compound; symmetry; functional; result
LaNi3Sn2; P-62m; r²SCAN; "unscreened Drude plasma energy 2.49 eV; minimum Drude plasma frequency over polarization directions 1.68 eV; lowest plasmon frequency 13.80 eV; −Re(ε)/Im(ε) at a wavelength of 633 nm 0.12; solar absorptance αs (opaque) 45 %; light transmittance τv of a 10 nm layer 31 %"
orthorhombic CoIrZr; Imma, no. 74; r²SCAN; "Js 0.44 T; spin polarisation P(EF) -1 %"
C13H9Fe2NO6S; P-1; r2SCAN+rVV10 shifted to the HSE06 gap; "direct optical absorption onset E_onset at 1 μm⁻¹ 3.36 eV; calculated optical absorption onset relative to Eg 0.02 eV; direct optical absorption onset E_onset at 10 μm⁻¹ 3.38 eV; direct-transition absorption coefficient α(589 nm) 0.00 per μm; η_max of an ideal 0.5 μm thick solar cell (direct transitions only) 1.9 %"
cubic Ni3Sc; Pm-3m, no. 221; r²SCAN; net magnetization 0.15 μB/atom
monoclinic Cl6LiMg2Tl; C2/c, no. 15; r2SCAN+rVV10; "mean atoms-in-molecules (AIM) charge on Li 0.90 e; mean atoms-in-molecules (AIM) charge on Tl 0.76 e; mean atoms-in-molecules (AIM) charge on Mg 1.73 e; mean atoms-in-molecules (AIM) charge on Cl -0.85 e"
rhombohedral Ca4CeN8Pa3; R-3m, no. 166; r²SCAN; net magnetization 0.00 μB/atom
trigonal Cl6KRbRu; P312, no. 149; r2SCAN+rVV10; enthalpy of formation -1.45 eV per atom
tetragonal AlCuNi6; P4/mmm, no. 123; r²SCAN; calculated bandgap 0.00 eV
orthorhombic PtRh2Zn8; Immm, no. 71; r²SCAN; "N(EF) including spin-orbit coupling 0.30 per eV per atom; E_coh with spin-orbit coupling 2.85 eV per atom"
monoclinic La4NS2Se; P2/m, no. 10; r²SCAN; enthalpy of formation -2.10 eV per atom
orthorhombic Bi2Cs2LiSc; Ibam, no. 72; HSE; calculated bandgap 1.44 eV
monoclinic GaPtTi; Cm, no. 8; r²SCAN; "shortest Ti–Pt distance 2.52 angstrom; shortest Pt–Ga distance 2.55 angstrom"
triclinic Br4CuKLi; P-1, no. 2; r2SCAN+rVV10; electron effective mass 12.00 m0
tetragonal AuHf2Pt3; P4mm, no. 99; r²SCAN; "5d-projected electron count per Hf site in the occupied bands 2.9; centroid of the occupied Hf 5d PDOS (EF = 0) -3.08 eV; 5d-projected electron count per Pt site in the occupied bands 9.0; centroid of the occupied Pt 5d PDOS (EF = 0) -3.21 eV; 5d-projected electron count per Au site in the occupied bands 9.5; centroid of the occupied Au 5d PDOS (EF = 0) -5.01 eV"
orthorhombic Eu3Ge5; Cmcm, no. 63; r²SCAN; "minimum Ge–Ge interatomic distance 2.62 angstrom; shortest Eu–Ge distance 3.02 angstrom"
tetragonal CrMn5V4; P4/mmm, no. 123; r²SCAN; "V 3d PDOS at EF (states/eV/V atom) 0.65; Cr 3d PDOS at EF (states/eV/Cr atom) 0.37; Mn 3d PDOS at EF (states/eV/Mn atom) 0.29"